At the r2SCAN level, Ba₂Y₂Sc₆In₂Al₂O₃ (space group #139) shows a bulk modulus of 49 GPa.